Within DFT (r2SCAN), Nd2AuP2O [C2/m] is found to have a (ρλ)_max (worst transport axis) of 308 ×10⁻¹⁶ Ω m².